Q: What does DFT (PBEsol) give for Pb$_{2}$STe [Pmm2] ((100) plane strained biaxially by +1.5%)?
A: The strain energy is 3.155 meV per atom and the mean in-plane stress (negative in compression) is 1.069 GPa.

Task: estimate the PET-MAD-S 1.6 (machine-learned potential) result for C54 TiGe2 [Fddd] (+1.8% shear strain between [010] and [001]).
Answer: strain energy 1.109 meV per atom and shearing stress 1.292 GPa

Q: What does MACE-MPA-0 (machine-learned potential) give for TiSi [Cmmm] (uniaxially strained by -3.6% along [001], zero transverse strain)?
A: The strain energy is 16.75 meV per atom and the applied uniaxial stress (σ > 0 for tension) is -10.91 GPa.

Task: estimate the PET-OMAD-S (machine-learned potential) result for hexagonal CuSe (under uniaxial strain of +1% in the [0001] direction).
Answer: strain energy 0.773 meV per atom and applied uniaxial stress (σ > 0 for tension) 1.229 GPa

Q: What does r2SCAN meta-GGA give for glaserite-type K$_{3}$NaSe$_{2}$O$_{8}$ (uniaxially strained by +3% along [1-100], zero transverse strain)?
A: The strain energy is 2.547 meV per atom and the applied uniaxial stress (σ > 0 for tension) is 1.650 GPa.

Task: estimate the DFT (PBE) result for Hf$_{3}$ZrO$_{8}$ [P-4m2] ((001) plane strained biaxially by -1%).
Answer: strain energy 4.209 meV per atom and mean in-plane stress (negative in compression) -5.783 GPa

Task: estimate the DFT (PBEsol) result for an ultrathin sheet of HfPtS$_{4}$ (biaxial in-plane strain ε = +0.5%).
Answer: strain energy 0.315 meV per atom and average in-plane stress (tensile positive) 0.409 N/m

Task: estimate the DFT (PBE) result for Nb$_{4}$AsP$_{3}$ [C2] (uniaxially strained by -3% along [010], zero transverse strain).
Answer: strain energy 13.00 meV per atom and applied uniaxial stress (σ > 0 for tension) -8.348 GPa

Q: What does PET-OMAD-S (machine-learned potential) give for Ge$_{3}$Si$_{3}$N$_{8}$ [P3] ((11-20) plane strained biaxially by +1%)?
A: The strain energy is 2.708 meV per atom and the mean in-plane stress (negative in compression) is 3.765 GPa.

Task: estimate the DFT (PBE) result for TiGeO$_{4}$ [P-42$_{1}$m] ((001) plane strained biaxially by -1.5%).
Answer: strain energy 5.184 meV per atom and mean in-plane stress (negative in compression) -5.170 GPa

Q: What does MACE-MPA-0+D3(BJ) (machine-learned potential) give for WMoSe$_{2}$Te$_{2}$ [P3m1] (under uniaxial strain of -2.4% in the [1-100] direction)?
A: The strain energy is 5.307 meV per atom and the applied uniaxial stress (σ > 0 for tension) is -3.157 GPa.

Q: What does DFT (PBEsol) give for rutile WO2 [P42/mnm] (-3% biaxial strain in the (110) plane, other dimensions held) (remark: doubtful)?
A: The strain energy is 56.09 meV per atom.

Task: estimate the PET-OMAD-S+D3(BJ) (machine-learned potential) result for chalcopyrite CuGaSe$_{2}$ [I-42d] ((001) plane strained biaxially by +3%).
Answer: strain energy 8.431 meV per atom and mean in-plane stress (negative in compression) 2.092 GPa

Q: What does r2SCAN meta-GGA give for LaYO$_{3}$ [P-3m1] ((10-10) plane strained biaxially by +1%)?
A: The strain energy is 0.920 meV per atom and the mean in-plane stress (negative in compression) is 0.983 GPa.

Q: What does GFN1-xTB (tight binding) give for an ultrathin sheet of MoSe$_{2}$ (biaxial in-plane strain ε = +2%)?
A: The strain energy is 7.515 meV per atom and the average in-plane stress (tensile positive) is 1.777 N/m.

Task: estimate the SevenNet-l3i5 (machine-learned potential) result for WNbVSi$_{6}$ [P2] (under uniaxial strain of -0.8% in the [001] direction).
Answer: strain energy 0.519 meV per atom and applied uniaxial stress (σ > 0 for tension) -1.509 GPa

Q: What does GFN1-xTB (tight binding) give for Ir11Ni [P-6m2] (-1.2% uniaxial strain along [1-100])?
A: The strain energy is 1.968 meV per atom and the applied uniaxial stress (σ > 0 for tension) is -3.176 GPa.

Task: estimate the MEAM (force field) result for PdNi [P-6m2] (-0.75% biaxial strain in the (10-10) plane).
Answer: strain energy 1.359 meV per atom and mean in-plane stress (negative in compression) -2.220 GPa

Q: What does PET-MAD-S 1.6+D3(BJ) (machine-learned potential) give for Ga$_{4}$TeSe$_{3}$ [P3m1] ((0001)-plane biaxial strain: -3%, cell clamped out of plane)?
A: The strain energy is 17.92 meV per atom and the mean in-plane stress (negative in compression) is -3.969 GPa.

Task: estimate the GFN1-xTB (tight binding) result for Mo$_{2}$S$_{3}$Se [P3m1] (uniaxially strained by +1% along [11-20], zero transverse strain) (remark: doubtful: it relaxed to a cell whose proportions differ from the given one's by over 8%).
Answer: strain energy 0.832 meV per atom and applied uniaxial stress (σ > 0 for tension) 1.405 GPa

Q: What does DFT (PBEsol) give for Ge2N2O [Cmc21] (+2% uniaxial strain along [010])?
A: The strain energy is 2.023 meV per atom and the applied uniaxial stress (σ > 0 for tension) is 2.557 GPa.

Task: estimate the GFN1-xTB (tight binding) result for SnSi$_{3}$ [Pmma] (uniaxially strained by +4.5% along [010], zero transverse strain).
Answer: strain energy 17.47 meV per atom and applied uniaxial stress (σ > 0 for tension) 4.727 GPa

Task: estimate the DFT (PBEsol) result for orthorhombic tridymite (SiO2) [C2221] (+1% biaxial strain in the (001) plane).
Answer: strain energy 0.293 meV per atom and mean in-plane stress (negative in compression) 0.594 GPa

Task: estimate the SevenNet-0 (machine-learned potential) result for Au2MnBa [P4/mmm] (-1% biaxial strain in the (110) plane).
Answer: strain energy 0.922 meV per atom and mean in-plane stress (negative in compression) -0.618 GPa